Computed values

* YZnSn$_2$ in P4/nmm, #129: OFR2 (remark: doubtful: it includes the strain energy of another functional's geometry) enthalpy of formation -0.49 eV per atom
* La$_4$FeCo$_3$Sn$_4$N$_4$ in I$\bar{4}$2m, #121: PBEsol enthalpy of formation -0.62 eV per atom
* Ti$_2$PSe$_2$ in R$\bar{3}$m, #166, 2D slab, 1L nanosheet: HSE06+D3(BJ) (remark: doubtful: it includes the strain energy of another functional's geometry) enthalpy of formation -1.19 eV per atom
* BaPtGa in P4/nmm: SevenNet-l3i5 (machine-learned potential) enthalpy of formation -0.80 eV per atom